AgMg2ZnGaTe5 (space group C222_1) / r2SCAN+rVV10 / G: 16 GPa / elastic modulus: 43 GPa
SrGa4O7 (space group C2/c) / r2SCAN / bulk modulus B_0: 102 GPa
InAl3Sb4 (space group Pmn21) / the study of doping limits (r2SCAN+rVV10, against HSE06's band edges) / p-type doping limit relative to the valence band maximum: -0.68 eV / n-type doping limit below the conduction band minimum: -0.08 eV
Ba2ScGaSe5 (space group Cmc2_1) / r2SCAN / magnetization M: 0.00 μB/atom
BaHgTe2 (space group Pa-3) / r2SCAN+rVV10 / density: 6.28 g/cm3 / formation energy ΔE_cp relative to the most competing phases: 46 meV atom⁻¹ / cohesive energy: 3.09 eV atom⁻¹
NiZnSb (space group P4/nmm) / r2SCAN / density: 8.21 g/cm3 / formation energy ΔE_cp relative to the most competing phases: 55 meV atom⁻¹ / cohesive energy: 3.08 eV atom⁻¹ / DOS at E_F: 0.35 per eV per atom
RbZr2Ir3Pd2Al2As2 (space group P-3m1) / r2SCAN / calculated band-gap energy: 0.00 eV
Hf3Ni3Sb4 (space group I-43d), (110) surface, another cut, no spin / r2SCAN (remark: may be polar) / specific surface energy: 1.46 J/m²
TcGe2 (space group C2/m) / r2SCAN / cell volume per atom: 16.0 Å³/atom
Y3ZnPO3F2 (space group P4/nmm) / r2SCAN / magnetization M: 0.00 μB/atom
Nb7Pd4Pt12Au4 (space group Cm) / r2SCAN / G: 80 GPa / elastic modulus: 214 GPa
CaSc8SiS10 (space group P1) / r2SCAN / density: 3.04 g/cm3 / formation energy ΔE_cp relative to the most competing phases: 44 meV atom⁻¹ / cohesive energy: 5.50 eV atom⁻¹ / DOS at E_F: 0.26 per eV per atom